Calculated properties

- zinc-blende GaAs (space group F-43m), interstitial Cu, charge +1, no free-carrier scattering, 1e20 defects/cm³: PBEsol (partly with r2SCAN force constants) + T-matrix and Boltzmann transport (remark: the same calculation in r2SCAN missed its lab check on dopants that give free carriers; the defect's scattering is probably a little low; rough, as an atom is too loosely held to be harmonic; rough, as it relaxed to another structure than r2SCAN's; that move may be an artifact of one k-point) reduction in lattice thermal conductivity at room temperature 49 %, increase in thermal resistivity at room temperature 27 m K/kW
- interstitial Ir in amorphous W2C, atom relaxed after insertion at the largest voids, unweighted mean over sites: RPBE on r2SCAN geometries (remark: not checked against measurements; a learned potential made the glass; the glass settled further at some sites) insertion energy relative to bulk Ir 0.52 eV